- Si2Cl6 on unpassivated, bare Ni(111), coverage 1.20 per nm², intact: r²SCAN+rVV10 (remark: at best metastable, as a reacted form is lower in r2SCAN+rVV10) deformation energy of the surface 0.01 eV, deformation energy of the adsorbate 0.08 eV, interaction energy of the deformed adsorbate and surface -0.83 eV, nonlocal dispersion term of the adsorption energy -0.65 eV
- PH3 on bare tetragonal rutile GeO2(110), coverage 0.93 per nm², intact: r²SCAN+rVV10 deformation energy of the surface 0.48 eV, deformation energy of the adsorbate 0.20 eV, interaction energy of the deformed adsorbate and surface -1.88 eV, nonlocal dispersion term of the adsorption energy -0.24 eV, zero-point energy change on adsorption 0.10 eV, highest harmonic wavenumber of the adsorbate 2506 cm-1
- C2H6 at the clean hexagonal La2O3(0001) surface, coverage 0.83 per nm², intact: r²SCAN+rVV10 deformation energy of the surface 0.00 eV, deformation energy of the adsorbate 0.00 eV, interaction energy of the deformed adsorbate and surface -0.29 eV, nonlocal dispersion term of the adsorption energy -0.17 eV
- HCOOH adsorbed on a bare InP(110) slab, coverage 0.68 per nm², intact: r²SCAN+rVV10 deformation energy of the surface 0.08 eV, deformation energy of the adsorbate 0.13 eV, interaction energy of the deformed adsorbate and surface -1.20 eV, nonlocal dispersion term of the adsorption energy -0.17 eV, zero-point energy change on adsorption 0.01 eV, highest harmonic wavenumber of the adsorbate 3057 cm-1
- Sn(NMe2)4 adsorbed on a free monolayer of WSe2, coverage 0.66 per nm², intact: r²SCAN+rVV10 deformation energy of the surface 0.00 eV, deformation energy of the adsorbate 0.13 eV, interaction energy of the deformed adsorbate and surface -0.84 eV, nonlocal dispersion term of the adsorption energy -0.64 eV
- WCl5 adsorbate on the Ti-terminated face of bare TiN(111), coverage 1.08 per nm², intact: r²SCAN+rVV10 (remark: the program warned about an electronic state; may include a change of the slab's magnetic state; the slab's magnetism is unchecked; the slab's magnetism is probably much exaggerated; at best metastable, as a reacted form is lower in r2SCAN+rVV10) deformation energy of the surface 0.29 eV, deformation energy of the adsorbate 2.32 eV, interaction energy of the deformed adsorbate and surface -10.68 eV, nonlocal dispersion term of the adsorption energy -0.82 eV, zero-point energy change on adsorption 0.02 eV, highest harmonic wavenumber of the adsorbate 326 cm-1
- O3 adsorbed on a bare ZrN(100) slab, coverage 0.73 per nm², intact: r²SCAN+rVV10 (remark: the program warned about an electronic state; at best metastable, as a reacted form is lower in r2SCAN+rVV10) deformation energy of the surface 1.18 eV, deformation energy of the adsorbate 1.71 eV, interaction energy of the deformed adsorbate and surface -8.87 eV, nonlocal dispersion term of the adsorption energy -0.20 eV, zero-point energy change on adsorption 0.04 eV, highest harmonic wavenumber of the adsorbate 840 cm-1
- N2O adsorbed on a bare AlN(10-10) slab, coverage 1.08 per nm², intact: r²SCAN+rVV10 deformation energy of the surface 0.77 eV, deformation energy of the adsorbate 3.59 eV, interaction energy of the deformed adsorbate and surface -6.13 eV, nonlocal dispersion term of the adsorption energy -0.19 eV, zero-point energy change on adsorption 0.04 eV, highest harmonic wavenumber of the adsorbate 1426 cm-1
- SiH3(NMe2) adsorbed on hydroxylated MgO(111), with 13.1 bridging OH per nm², coverage 1.09 per nm², intact: r²SCAN+rVV10 deformation energy of the surface 0.01 eV, deformation energy of the adsorbate 0.00 eV, interaction energy of the deformed adsorbate and surface -0.47 eV, nonlocal dispersion term of the adsorption energy -0.28 eV
- EtSH adsorbed on hydroxylated tetragonal SrTiO3(001), SrO-ended, with 3.3 OH that bridge two Sr and 3.3 lattice OH per nm², coverage 0.83 per nm², intact: r²SCAN+rVV10 (remark: the real surface's reconstruction is left out; the surface is metastable, as it has a lower form; at best metastable, as a reacted form is lower in r2SCAN+rVV10) deformation energy of the surface 0.11 eV, deformation energy of the adsorbate 0.04 eV, interaction energy of the deformed adsorbate and surface -0.97 eV, nonlocal dispersion term of the adsorption energy -0.28 eV
- acetylacetone (enol) adsorbed on bare anatase TiO2(001), coverage 0.78 per nm², intact: r²SCAN+rVV10 (remark: the real surface's reconstruction is left out; the surface is metastable, as it has a lower form; at best metastable, as a reacted form is lower in r2SCAN+rVV10; a bond of the surface opens) deformation energy of the surface 1.58 eV, deformation energy of the adsorbate 2.28 eV, interaction energy of the deformed adsorbate and surface -6.22 eV, nonlocal dispersion term of the adsorption energy -0.42 eV
- Ta(NMe2)5 adsorbed on bare β-Si3N4(0001), coverage 0.67 per nm², intact: r²SCAN+rVV10 (remark: the surface is metastable, as it has a lower form; at best metastable, as a reacted form is lower in r2SCAN+rVV10) deformation energy of the surface 2.08 eV, deformation energy of the adsorbate 4.36 eV, interaction energy of the deformed adsorbate and surface -10.53 eV, nonlocal dispersion term of the adsorption energy -1.18 eV